Relaxed structures from a DFT study of these cases:
- a regular Si-Si bond with added F near the interface of SiO2 on Si0.75Ge0.25(001) strained to Si
- a regular Si-Si bond near the interface of SiO2 on Si0.75Ge0.25(001) strained to Si

They can include metastable forms and reference structures, such as a clean host or a free molecule. Learned potentials proposed many of the starting structures, and made any amorphous part.

A periodic cell (FGe20H6O69Si113, charge +1), relaxed in r2SCAN:
209
Lattice="10.8886 0 0 0 10.8886 0 0.5327 0.1803 30.2467" pbc="T T T"
O 8.334 2.713 0.249
O 2.82 8.201 0.152
Si 4.409 4.119 0.631
Si 1.661 7.106 0.59
Si 3.943 9.322 0.623
Si 1.285 1.287 0.706
Si 9.149 9.104 0.746
Si 7.256 1.568 0.756
Si 9.447 3.783 0.837
Si 7.457 7.381 0.757
Si 2.818 5.42 1.841
Si 5.586 8.208 1.94
Si 2.835 0.048 1.961
Si 5.691 2.775 2.048
Si 8.327 5.53 1.967
Si 0.103 8.208 1.965
Si 8.298 10.854 2.091
Si 0.053 2.614 2.178
Si 4.221 1.413 3.318
Si 1.506 4.08 3.315
Si 4.208 6.782 3.254
Si 1.479 9.563 3.335
Si 7.005 4.157 3.393
Si 9.706 6.813 3.373
Si 6.857 9.558 3.404
Si 9.618 1.283 3.516
Si 2.877 8.182 4.647
Si 2.883 2.771 4.704
Ge 5.539 5.454 4.737
Si 8.303 8.197 4.706
Ge 5.513 0.032 4.782
Si 8.318 2.765 4.776
Ge 0.145 5.42 4.757
Ge 0.134 10.829 4.833
Ge 1.525 1.407 6.144
Ge 1.541 6.847 6.123
Ge 6.949 6.848 6.139
Si 4.16 9.511 6.134
Ge 6.934 1.421 6.17
Si 4.196 4.09 6.152
Si 9.667 4.07 6.176
Si 9.62 9.488 6.183
Si 5.553 2.77 7.544
Si 8.306 5.44 7.518
Si 2.875 5.463 7.534
Si 5.55 8.205 7.521
Si 11.01 8.164 7.527
Si 2.85 10.886 7.525
Si 8.306 10.902 7.534
Si 0.134 2.739 7.552
Si 4.188 1.395 8.865
Si 9.642 1.389 8.912
Si 1.52 4.087 8.886
Si 6.951 4.096 8.9
Si 4.209 6.845 8.907
Si 9.655 6.802 8.878
Si 1.484 9.526 8.882
Si 6.934 9.545 8.876
Si 8.297 8.171 10.218
Ge 5.55 10.925 10.241
Si 2.89 2.763 10.264
Si 8.304 2.764 10.295
Ge 11.007 5.416 10.268
Ge 5.573 5.451 10.291
Si 2.855 8.215 10.273
Ge 10.998 10.875 10.285
Si 9.6 9.49 11.636
Ge 1.532 1.396 11.663
Ge 6.888 1.431 11.699
Si 4.218 4.087 11.702
Si 9.653 4.091 11.71
Ge 1.516 6.801 11.672
Ge 6.977 6.842 11.701
Si 4.205 9.582 11.651
Si 11.043 2.745 13.046
Si 10.939 8.127 13.001
Si 5.551 8.238 13.004
Si 8.209 10.82 12.977
Si 2.903 5.444 13.082
Si 8.333 5.458 13.119
Si 2.93 10.96 13.072
Si 5.545 2.804 13.166
Si 9.536 1.346 14.231
Si 1.541 9.433 14.207
Si 1.547 4.074 14.433
Si 4.258 6.895 14.391
Si 6.858 9.545 14.435
Si 6.971 4.151 14.527
Si 9.663 6.825 14.519
Si 4.188 1.464 14.576
Si 11.127 10.949 15.288
Si 2.802 8.181 15.722
Si 8.359 2.67 15.756
Ge 11.072 5.419 15.842
Si 8.204 8.187 15.81
Ge 5.732 5.729 15.875
Ge 5.552 10.922 15.906
Si 3.016 3.007 15.984
O 1.116 1.05 16.194
F 10.615 10.046 16.771
Si 10.064 3.636 17.032
Si 4.148 4.652 17.148
Si 1.748 6.63 17.143
Si 3.952 9.623 17.123
Si 7.233 1.178 17.165
Si 9.094 9.552 17.394
Si 0.814 2.045 17.469
O 2.322 2.656 17.502
Ge 6.908 7.129 17.545
O 2.968 5.676 17.694
O 8.325 10.93 17.705
H 3.021 10.553 17.821
O 6.691 2.018 18.445
O 4.947 4.036 18.424
H 9.616 3.975 18.391
O 0.968 7.331 18.397
Si 5.315 8.544 18.644
O 0.332 1.152 18.729
O 9.652 8.841 18.721
Si 6.24 3.405 19.153
O 7.499 4.434 19.183
O 9.594 6.272 19.279
Si 10.546 7.587 19.304
Si 7.988 5.967 19.44
O 5.929 9.829 19.479
O 4.717 7.51 19.769
Si 10.932 1.172 20.332
O 5.801 3.083 20.65
O 9.341 1.108 20.688
O 11.035 8.051 20.765
O 0.671 2.548 20.866
O 0.71 10.702 20.936
O 7.712 6.316 21.004
Si 5.639 10.372 20.992
O 4.647 0.751 21.059
O 3.23 2.918 21.289
Si 4.528 7.633 21.386
Si 4.689 2.304 21.523
O 1.563 4.93 21.624
O 7.053 10.841 21.584
O 3 7.237 21.721
Si 10.951 9.403 21.67
Si 1.744 3.31 21.803
O 4.926 9.154 21.797
Si 8.605 0.231 21.858
O 9.378 9.699 21.931
O 5.475 6.617 22.195
Si 6.975 6.082 22.443
Si 2.297 6.037 22.556
O 6.974 4.519 22.877
O 5.199 2.491 23.045
O 0.825 9.156 23.061
O 8.73 1.004 23.26
O 1.435 2.799 23.299
O 3.447 5.215 23.343
O 7.633 6.952 23.634
O 1.31 6.656 23.666
Si 6.195 3.481 23.864
H 1.876 3.202 24.056
Si 0.64 8.024 24.206
O 9.974 7.728 24.415
Si 8.099 1.206 24.732
O 7.204 2.556 24.715
O 5.329 4.366 24.903
Si 3.903 5.115 24.884
Si 8.559 7.207 24.941
O 7.209 10.784 25.126
O 2.736 4.203 25.548
O 4.032 6.582 25.538
O 1.286 8.527 25.579
O 9.335 1.428 25.747
O 8.727 5.804 25.746
O 7.964 8.359 25.92
O 5.444 8.829 25.933
H 2.758 10.549 25.994
Si 6.889 9.554 26.145
O 0.755 2.695 26.395
Si 4.54 7.666 26.635
Si 2.113 9.41 26.656
Si 10.154 2.235 26.877
Si 2.03 3.571 26.857
O 9.347 3.605 27.221
Si 8.966 5.186 27.225
O 3.251 8.411 27.276
O 3.112 2.621 27.584
O 6.928 10.197 27.638
O 5.282 4.16 27.652
O 5.397 6.838 27.744
O 1.632 4.795 27.823
O 1.102 9.971 27.791
O 10.179 6.031 27.923
O 5.372 1.456 27.969
O 10.346 1.195 28.11
O 7.599 5.367 28.06
Si 4.566 2.827 28.253
Si 6.016 5.455 28.324
Si 6.159 0.244 28.713
Si 0.579 5.547 28.786
Si 11.024 10.776 28.805
O 9.917 9.752 29.415
O 1.376 6.757 29.506
O 5.113 10.203 29.532
H 7.707 7.327 29.569
O 7.228 0.946 29.696
O 4.423 3.123 29.843
O 10.923 4.475 29.858
O 5.757 5.382 29.931
H 2.336 2.418 29.967
O 0.955 0.352 30.116

A periodic cell (FGe20H6O69Si113, charge +1), relaxed in r2SCAN:
209
Lattice="10.8886 0 0 0 10.8886 0 0.5327 0.1803 30.2467" pbc="T T T"
O 2.813 8.218 0.12
O 8.33 2.735 0.239
Si 1.649 7.131 0.564
Si 3.931 9.343 0.593
Si 1.277 1.307 0.695
Si 4.409 4.127 0.665
Si 7.462 7.394 0.739
Si 9.152 9.111 0.739
Si 7.259 1.59 0.755
Si 9.44 3.803 0.831
Si 2.811 5.446 1.821
Si 2.84 0.069 1.934
Si 5.589 8.233 1.899
Si 8.333 5.551 1.952
Si 0.114 8.231 1.952
Si 5.709 2.793 2.058
Si 8.316 10.875 2.068
Si 0.063 2.645 2.16
Si 4.223 6.805 3.217
Si 4.236 1.421 3.293
Si 1.519 4.103 3.292
Si 9.726 6.827 3.345
Si 1.501 9.583 3.31
Si 7.03 4.178 3.384
Si 6.871 9.575 3.363
Si 9.64 1.303 3.489
Si 2.907 8.207 4.613
Ge 5.54 0.048 4.746
Si 2.909 2.793 4.664
Ge 0.17 5.443 4.728
Ge 5.563 5.487 4.702
Si 8.329 8.22 4.657
Si 8.351 2.785 4.75
Ge 0.167 10.859 4.797
Ge 1.565 1.43 6.103
Ge 6.968 1.433 6.126
Si 4.23 4.109 6.1
Si 9.706 4.089 6.142
Ge 1.577 6.865 6.08
Ge 6.989 6.875 6.091
Si 4.199 9.528 6.097
Si 9.655 9.509 6.124
Si 0.185 2.763 7.508
Si 5.595 2.794 7.486
Si 2.92 5.481 7.479
Si 8.354 5.473 7.465
Si 0.162 8.196 7.463
Si 5.603 8.231 7.473
Si 2.899 10.914 7.476
Si 8.351 10.914 7.476
Si 4.245 1.421 8.812
Si 9.694 1.398 8.84
Si 1.576 4.109 8.837
Si 6.998 4.124 8.824
Si 9.709 6.84 8.815
Si 4.269 6.856 8.836
Si 1.534 9.547 8.813
Si 6.996 9.564 8.829
Ge 5.626 0.074 10.178
Si 2.952 2.786 10.212
Si 8.369 2.797 10.191
Ge 0.192 5.475 10.192
Ge 5.626 5.465 10.225
Si 2.929 8.24 10.179
Si 8.352 8.183 10.174
Ge 11.054 10.891 10.213
Si 4.282 9.592 11.549
Ge 1.593 1.402 11.584
Ge 6.965 1.498 11.615
Si 9.718 4.13 11.58
Ge 1.629 6.83 11.597
Ge 7.031 6.833 11.646
Si 9.673 9.502 11.571
Si 4.289 4.107 11.651
Si 0.239 2.829 12.901
Si 5.607 8.248 12.921
Si 11.068 8.158 12.913
Si 8.321 10.914 12.866
Si 8.382 5.408 13.034
Si 3.014 5.488 13.037
Si 3.017 10.959 12.96
Si 5.633 2.847 13.119
Si 9.671 1.47 14.098
Si 1.662 9.484 14.154
Si 1.624 4.098 14.324
Si 9.79 6.744 14.337
Si 6.923 9.621 14.259
Si 4.268 1.446 14.447
Si 4.356 6.934 14.39
Si 7.062 4.144 14.549
Si 11.054 10.877 15.172
Si 8.537 8.396 15.405
F 9.921 9.644 15.514
Si 8.393 2.543 15.743
Si 2.814 8.15 15.698
Si 3.047 2.939 15.83
Ge 11.111 5.345 15.774
Ge 5.565 10.884 15.813
Ge 5.9 5.844 15.917
O 0.518 0.439 16.671
Si 10.089 3.55 16.965
O 2.251 2.291 17.145
Si 4.237 4.597 17.06
Si 1.773 6.54 17.104
Si 3.945 9.631 17.059
Si 7.233 0.992 17.171
Si 0.718 1.844 17.48
O 3.016 5.575 17.601
Si 8.324 8.916 17.63
H 3.019 10.638 17.641
O 8.047 10.546 17.715
Ge 6.74 7.179 18.02
O 5.009 3.917 18.322
H 9.642 3.974 18.301
O 6.759 1.914 18.43
O 0.988 7.117 18.408
O 9.707 8.667 18.466
Si 5.018 8.556 18.808
O 0.449 1.403 18.992
Si 6.245 3.275 19.151
Si 10.524 7.475 19.225
O 7.49 4.317 19.306
O 9.544 6.169 19.296
Si 7.964 5.851 19.602
O 5.711 9.802 19.631
O 4.172 7.691 19.898
Si 10.868 1.19 20.513
O 5.682 2.929 20.603
O 9.249 1.056 20.712
O 10.978 8.026 20.668
O 0.617 10.668 21.022
O 4.482 0.677 21.237
O 7.807 6.219 21.171
Si 5.51 10.332 21.158
O 0.487 2.495 21.286
O 3.113 2.895 21.297
Si 4.339 7.641 21.517
Si 4.564 2.261 21.558
Si 10.847 9.317 21.644
O 6.949 10.837 21.662
Si 8.526 0.155 21.87
O 1.478 4.878 21.854
O 9.258 9.596 21.861
Si 1.698 3.259 22.018
O 5.403 6.538 22.019
O 2.865 7.252 22.022
O 4.878 9.097 22.007
Si 6.87 6.042 22.486
Si 2.211 5.985 22.779
O 6.871 4.479 22.899
O 0.691 9.009 23.042
O 5.084 2.505 23.069
O 8.752 0.88 23.289
O 1.625 2.727 23.532
O 3.443 5.189 23.461
O 7.391 6.93 23.734
Si 6.133 3.427 23.89
O 1.216 6.563 23.907
H 2.109 3.172 24.237
Si 0.488 7.965 24.26
O 9.808 7.672 24.378
Si 8.092 1.147 24.735
O 7.172 2.475 24.663
O 5.333 4.297 24.993
Si 3.925 5.075 24.99
Si 8.417 7.164 24.973
O 7.196 10.735 25.143
O 2.753 4.169 25.642
O 4.069 6.552 25.607
O 1.067 8.568 25.627
O 9.309 1.425 25.76
O 8.636 5.756 25.752
H 2.691 10.495 25.899
O 7.882 8.307 25.995
O 5.379 8.862 26.006
Si 6.848 9.542 26.191
O 0.712 2.709 26.469
Si 2.022 9.413 26.628
Si 4.489 7.682 26.69
Si 10.102 2.237 26.906
Si 1.997 3.563 26.931
O 9.274 3.593 27.246
Si 8.906 5.174 27.239
O 3.141 8.387 27.243
O 3.068 2.609 27.672
O 5.195 4.219 27.698
O 6.926 10.224 27.661
O 1.621 4.827 27.85
O 5.341 6.894 27.835
O 1.104 10.051 27.797
O 10.136 6.025 27.904
O 5.38 1.508 27.963
O 10.276 1.204 28.145
O 7.545 5.384 28.079
Si 4.54 2.849 28.291
Si 5.968 5.494 28.368
Si 6.144 0.282 28.712
Si 0.542 5.579 28.78
Si 10.996 10.8 28.818
O 9.915 9.737 29.403
O 1.325 6.803 29.494
H 7.734 7.337 29.548
O 5.074 10.242 29.501
O 7.205 0.966 29.711
H 2.321 2.419 29.938
O 4.434 3.116 29.888
O 10.904 4.501 29.851
O 5.753 5.399 29.977
O 0.909 0.376 30.141

A periodic cell (FGe20H6O69Si113, charge +1), relaxed in r2SCAN:
209
Lattice="10.8886 0 0 0 10.8886 0 0.5327 0.1803 30.2467" pbc="T T T"
O 8.327 2.693 0.243
O 2.81 8.184 0.15
Si 4.399 4.107 0.629
Si 1.654 7.088 0.591
Si 3.932 9.306 0.621
Si 1.276 1.267 0.707
Si 7.446 7.362 0.748
Si 9.135 9.089 0.737
Si 7.246 1.553 0.756
Si 9.442 3.763 0.828
Si 2.808 5.404 1.842
Si 5.575 8.188 1.932
Si 2.822 0.025 1.962
Si 5.677 2.757 2.044
Si 8.316 5.508 1.953
Si 0.088 8.189 1.958
Si 8.285 10.834 2.088
Si 0.044 2.595 2.175
Si 4.209 1.39 3.315
Si 1.496 4.058 3.312
Si 4.199 6.763 3.251
Si 1.463 9.541 3.334
Si 6.995 4.137 3.387
Si 9.691 6.788 3.364
Si 6.843 9.534 3.398
Si 9.608 1.262 3.511
Si 2.862 8.158 4.644
Si 2.869 2.744 4.701
Ge 5.527 5.431 4.732
Si 8.284 8.165 4.697
Si 8.304 2.74 4.77
Ge 0.129 5.394 4.75
Ge 0.117 10.805 4.834
Ge 5.498 10.893 4.778
Ge 1.513 1.381 6.145
Si 4.184 4.063 6.143
Ge 1.525 6.819 6.116
Ge 6.933 6.82 6.14
Si 4.144 9.485 6.132
Ge 6.922 1.391 6.162
Si 9.654 4.042 6.171
Si 9.597 9.454 6.171
Si 5.537 2.738 7.534
Si 2.857 5.428 7.523
Si 8.292 5.407 7.515
Si 10.988 8.134 7.514
Si 5.528 8.175 7.521
Si 2.835 10.856 7.527
Si 8.281 10.858 7.525
Si 11.006 2.709 7.553
Si 9.628 1.332 8.894
Si 4.178 1.368 8.865
Si 1.507 4.058 8.887
Si 6.938 4.053 8.891
Si 4.181 6.811 8.899
Si 9.64 6.773 8.87
Si 1.454 9.496 8.871
Si 6.903 9.517 8.883
Si 8.283 8.145 10.208
Si 2.873 2.723 10.265
Si 8.285 2.688 10.267
Ge 5.55 5.411 10.269
Ge 10.995 5.393 10.264
Si 2.812 8.179 10.259
Ge 10.986 10.841 10.294
Ge 5.518 10.895 10.262
Si 9.657 3.998 11.648
Si 9.581 9.454 11.642
Si 4.121 9.562 11.644
Ge 1.525 1.357 11.679
Ge 6.887 1.379 11.721
Si 4.207 4.05 11.692
Ge 1.483 6.788 11.692
Ge 6.955 6.805 11.665
Si 5.498 8.212 12.93
Si 8.304 5.332 13.001
Si 10.892 8.1 13.039
Si 8.226 10.781 13.017
Si 11.039 2.708 13.051
Si 2.888 5.411 13.063
Si 2.852 10.899 13.139
Si 5.521 2.756 13.164
Si 9.599 1.291 14.269
Si 4.238 6.882 14.341
Si 1.406 9.436 14.336
Si 1.559 4.045 14.431
Si 9.598 6.647 14.411
Si 6.786 9.482 14.386
Si 6.974 4.107 14.488
Si 4.185 1.413 14.588
Si 7.965 7.854 15.618
Si 11.035 10.911 15.605
Si 8.392 2.668 15.723
Si 2.809 8.169 15.689
Ge 11.09 5.414 15.83
Ge 5.81 5.788 15.786
Ge 5.593 10.902 15.925
Si 3.057 3.001 15.982
O 1.205 1.101 16.221
F 9.254 8.996 16.187
Si 10.086 3.644 17.028
Si 4.241 4.669 17.09
Si 1.813 6.615 17.118
Si 3.941 9.622 17.095
Si 7.3 1.196 17.165
Si 9.747 10.137 17.396
Si 0.874 2.091 17.48
O 2.372 2.728 17.533
O 3.049 5.667 17.637
Ge 6.934 7.207 17.605
O 8.399 10.962 17.717
H 2.996 10.547 17.782
O 6.78 2.057 18.444
H 9.651 4.015 18.385
O 5.071 4.093 18.362
O 1.106 7.279 18.43
Si 5.292 8.593 18.641
O 10.051 9.086 18.575
O 0.335 1.137 18.708
Si 6.339 3.458 19.13
O 7.598 4.494 19.187
O 9.603 6.503 19.215
Si 10.681 7.721 19.247
Si 8.042 6.046 19.445
O 5.915 9.884 19.452
O 4.73 7.559 19.783
Si 10.974 1.234 20.33
O 5.86 3.147 20.62
O 9.388 1.187 20.701
O 11.12 8.143 20.737
O 0.738 2.633 20.762
O 4.676 0.817 21.031
O 7.78 6.35 21.019
Si 5.663 10.434 20.966
O 0.762 10.793 20.974
O 3.284 3.005 21.232
Si 4.568 7.694 21.401
Si 4.735 2.373 21.481
O 7.089 10.904 21.527
O 1.607 5.006 21.583
Si 1.794 3.386 21.736
Si 10.995 9.471 21.668
Si 8.634 0.281 21.84
O 3.042 7.313 21.758
O 4.974 9.218 21.797
O 9.411 9.749 21.879
O 5.524 6.67 22.191
Si 7.019 6.124 22.448
Si 2.324 6.096 22.55
O 7.006 4.562 22.889
O 5.223 2.547 23.011
O 0.829 9.209 23.074
O 1.458 2.841 23.214
O 8.735 1.014 23.262
O 3.457 5.256 23.341
O 1.308 6.696 23.642
O 7.678 6.994 23.636
Si 6.213 3.518 23.858
H 1.885 3.222 23.99
Si 0.662 8.064 24.21
O 10.002 7.774 24.462
Si 8.091 1.214 24.73
O 7.205 2.571 24.705
O 5.335 4.391 24.898
Si 3.903 5.128 24.884
Si 8.583 7.235 24.959
O 7.195 10.793 25.119
O 2.736 4.197 25.525
O 4.014 6.585 25.559
O 1.348 8.556 25.565
O 8.739 5.822 25.749
O 9.323 1.425 25.75
O 7.97 8.378 25.934
O 5.445 8.821 25.925
H 2.787 10.585 26.048
Si 6.882 9.562 26.143
O 0.75 2.685 26.368
Si 4.543 7.669 26.646
Si 2.137 9.43 26.676
Si 2.022 3.567 26.833
Si 10.154 2.233 26.871
O 9.355 3.608 27.21
Si 8.965 5.187 27.225
O 3.268 8.427 27.3
O 3.1 2.62 27.569
O 5.268 4.158 27.647
O 6.911 10.203 27.635
O 5.402 6.837 27.749
O 1.613 4.789 27.796
O 1.094 9.963 27.793
O 10.168 6.031 27.937
O 5.355 1.454 27.97
O 7.591 5.351 28.05
O 10.351 1.195 28.106
Si 4.55 2.825 28.248
Si 6.01 5.446 28.323
Si 6.14 0.241 28.714
Si 0.574 5.531 28.782
Si 11.013 10.769 28.805
O 9.9 9.746 29.406
O 1.378 6.733 29.504
O 5.096 10.195 29.53
H 7.694 7.312 29.56
O 7.212 0.937 29.696
O 4.4 3.121 29.836
O 10.922 4.449 29.847
O 5.754 5.367 29.93
H 2.33 2.39 29.961
O 0.938 0.334 30.122

A periodic cell (FGe20H6O69Si113, charge -1), relaxed in r2SCAN:
209
Lattice="10.8886 0 0 0 10.8886 0 0.5327 0.1803 30.2467" pbc="T T T"
O 2.814 8.226 0.117
O 8.327 2.745 0.231
Si 4.412 4.136 0.649
Si 1.652 7.136 0.566
Si 3.932 9.349 0.601
Si 1.273 1.324 0.696
Si 7.46 7.406 0.74
Si 9.151 9.127 0.734
Si 7.254 1.6 0.751
Si 9.436 3.812 0.835
Si 2.812 5.449 1.818
Si 2.828 0.074 1.937
Si 0.11 8.237 1.947
Si 5.586 8.239 1.909
Si 8.326 5.56 1.957
Si 5.702 2.802 2.053
Si 8.305 10.884 2.067
Si 0.05 2.648 2.168
Si 4.214 6.808 3.225
Si 4.226 1.431 3.296
Si 1.513 4.109 3.294
Si 1.487 9.587 3.317
Si 7.018 4.185 3.388
Si 9.72 6.839 3.351
Si 6.865 9.587 3.372
Si 9.623 1.308 3.497
Si 2.892 8.207 4.623
Si 2.898 2.799 4.673
Ge 0.162 5.45 4.735
Ge 5.551 5.49 4.715
Si 8.324 8.234 4.668
Ge 5.528 0.058 4.756
Si 8.333 2.791 4.76
Ge 0.147 10.859 4.808
Ge 1.546 1.435 6.106
Ge 6.952 1.442 6.146
Si 4.214 4.112 6.12
Si 9.69 4.096 6.148
Ge 1.564 6.87 6.101
Ge 6.979 6.888 6.094
Si 4.182 9.534 6.104
Si 9.64 9.517 6.157
Si 0.165 2.765 7.514
Si 5.575 2.797 7.513
Si 2.903 5.482 7.505
Si 8.337 5.486 7.469
Si 0.15 8.197 7.497
Si 5.589 8.236 7.48
Si 2.873 10.915 7.481
Si 8.327 10.926 7.511
Si 4.21 1.413 8.825
Si 6.984 4.146 8.836
Si 9.686 6.836 8.841
Si 1.525 9.554 8.845
Si 9.681 1.415 8.869
Si 1.547 4.104 8.855
Si 4.263 6.863 8.851
Si 6.959 9.57 8.857
Ge 5.565 0.065 10.212
Si 2.913 2.77 10.23
Si 8.357 2.837 10.208
Ge 11.054 5.46 10.223
Si 2.936 8.244 10.204
Si 8.328 8.191 10.192
Ge 11.027 10.889 10.243
Ge 5.613 5.476 10.254
Ge 1.567 1.391 11.63
Ge 6.932 1.521 11.574
Si 4.253 4.102 11.649
Ge 1.61 6.84 11.588
Si 9.639 9.504 11.602
Si 4.253 9.58 11.64
Si 9.694 4.143 11.656
Ge 7.014 6.852 11.682
Si 8.241 10.935 12.837
Si 11.046 8.134 12.919
Si 11.075 2.781 12.963
Si 2.976 5.485 13.024
Si 5.631 8.263 13.014
Si 2.924 10.91 13.049
Si 5.605 2.838 13.092
Si 8.386 5.486 13.105
Si 9.622 1.372 14.124
Si 1.588 4.101 14.325
Si 1.499 9.475 14.261
Si 7.011 9.631 14.334
Si 4.269 1.41 14.429
Si 4.315 6.905 14.396
Si 9.757 6.882 14.437
Si 7.012 4.164 14.509
Si 10.598 10.513 15.303
Si 8.914 8.834 15.456
Si 8.328 2.563 15.671
Si 2.752 8.105 15.698
Si 2.985 2.847 15.78
Ge 11.073 5.356 15.783
Ge 5.567 10.87 15.838
Ge 5.826 5.776 15.91
O 11.034 0.25 16.761
O 2.103 2.028 16.921
Si 10.041 3.512 16.906
Si 4.204 4.479 17.032
Si 3.918 9.577 17.028
Si 1.78 6.463 17.146
Si 7.248 1.041 17.162
Si 0.569 1.693 17.368
O 3.005 5.463 17.579
H 2.99 10.557 17.654
O 8.184 10.707 17.691
Ge 6.851 7.22 17.776
Si 8.514 9.063 17.814
O 10.081 8.6 18.16
O 4.963 3.847 18.33
H 9.603 3.913 18.258
O 6.787 1.944 18.445
O 1.126 6.926 18.563
Si 5.097 8.507 18.706
O 0.472 1.46 18.959
Si 6.252 3.301 19.139
Si 10.606 7.451 19.171
O 7.461 4.377 19.267
O 9.541 6.213 19.261
F 8.104 9.008 19.447
Si 7.935 5.936 19.493
O 5.565 9.867 19.526
O 4.349 7.572 19.835
Si 10.878 1.19 20.454
O 5.718 2.96 20.616
O 10.932 8.044 20.648
O 9.262 1.05 20.671
O 0.631 10.666 20.956
O 7.769 6.261 21.092
Si 5.495 10.331 21.069
O 4.507 0.701 21.271
O 0.499 2.466 21.287
O 3.137 2.908 21.307
Si 4.394 7.611 21.449
Si 4.599 2.286 21.556
Si 10.859 9.336 21.61
O 6.955 10.788 21.569
Si 8.513 0.166 21.819
O 1.471 4.868 21.82
O 2.895 7.224 21.913
O 4.877 9.09 21.926
Si 1.703 3.251 21.993
O 9.31 9.657 21.977
O 5.412 6.542 22.11
Si 6.919 6.069 22.442
Si 2.224 5.992 22.703
O 6.944 4.51 22.904
O 0.759 9.031 22.99
O 5.109 2.56 23.074
O 8.642 0.978 23.217
O 3.431 5.194 23.43
O 1.627 2.749 23.525
O 7.487 6.96 23.681
O 1.249 6.587 23.845
Si 6.159 3.486 23.881
H 2.142 3.2 24.201
Si 0.556 8.001 24.21
O 9.882 7.727 24.412
Si 8.072 1.198 24.697
O 7.154 2.531 24.718
Si 8.471 7.203 24.939
O 5.355 4.385 24.966
Si 3.926 5.119 24.951
O 7.203 10.775 25.141
O 2.782 4.198 25.639
O 4.039 6.598 25.576
O 1.175 8.6 25.566
O 9.33 1.455 25.69
O 8.674 5.795 25.734
O 7.905 8.337 25.961
O 5.4 8.877 25.985
H 2.738 10.557 25.951
Si 6.867 9.564 26.167
O 0.732 2.72 26.44
Si 2.062 9.442 26.621
Si 4.503 7.7 26.665
Si 10.114 2.249 26.852
Si 2.013 3.578 26.909
O 9.295 3.609 27.207
Si 8.924 5.191 27.211
O 3.179 8.425 27.255
O 3.074 2.616 27.656
O 5.218 4.205 27.676
O 6.932 10.225 27.652
O 1.62 4.825 27.845
O 5.353 6.884 27.793
O 1.091 10.037 27.773
O 10.145 6.033 27.903
O 5.373 1.496 27.953
O 7.558 5.386 28.049
O 10.272 1.202 28.086
Si 4.547 2.847 28.276
Si 5.98 5.489 28.339
Si 6.15 0.28 28.707
Si 0.548 5.58 28.78
Si 10.995 10.814 28.788
O 9.916 9.763 29.397
O 1.336 6.803 29.488
H 7.727 7.346 29.549
O 5.088 10.241 29.506
O 7.209 0.982 29.696
O 4.444 3.122 29.869
O 10.904 4.507 29.852
O 5.756 5.402 29.947
H 2.335 2.46 29.97
O 0.921 0.417 30.089
